Computed values

HISS predicts that the (110) Ta2CN surface (#36) (12.4 Å slab) (remark: doubtful: it includes the strain energy of another functional's geometry) has a surface formation energy of 3.0 J m⁻².
rVV10 gives a neutral vacant gallium site (site 2 of 8) in Ga8TeSe6S (#156) (48-atom host supercell, chemical potentials taken from the elemental phases) a formation enthalpy of 2.1 eV.
DFT-PBEsol predicts that phosphorus incorporated on the arsenic sublattice (next to 1 Ga and 3 In) in In6GaAs3Sb4 (#1) (substituted fraction x = 1/6) has a ΔE_sub of 0.1 eV.
DFT-HSE06 predicts that Ga3Al4P6As (#160) has a computed largest energy gap near the Fermi level of 1.829 eV and a computed E_LUMO − E_HOMO of 1.829 eV.
DFT-r2SCAN predicts that a neutral vacant chlorine site in TlHgInCl6 (#149) (27-atom simulation cell) has a mean outward relaxation of the nearest neighbours around the defect of -0.117 Å and a maximum host-atom displacement of 0.757 Å.
r2SCAN+SOC predicts that the neutral palladium self-interstitial in LaPdGa (#187) (36-atom host supercell, chemical potentials taken from the elemental phases) (remark: doubtful: it includes the strain energy of another functional's geometry) has a formation enthalpy of 0.2 eV.
HSE03 gives MnAu14Ge (Amm2) a near-Fermi-level density of states (DOS, window half-width ≈ 0.4 eV) of 0.307 states/eV per atom, a spin polarisation of the electronic states near the Fermi level of -1.68 % and a highest spin magnetic moment among all atomic sites of 4.532 μ_B.
MS-PBEl gives In5N2As3 (#8) a near-Fermi-level density of states (DOS, window half-width ≈ 0.4 eV) of 0.049 states/eV per atom.